gas-phase reaction Ru(C6H6) + Si(OH)4 → RuH(OSi(OH)3)(C6H6), second reactant: a molecular model of a silanol, in a model with no Si-H; surface modeled: silica
functional: ωB97X-D3(BJ) (ωB97X-V for some structures)
remark: the new group bends back onto the metal, which a surface may not allow
zero-point contribution to the reaction enthalpy: 7.0 kJ/mol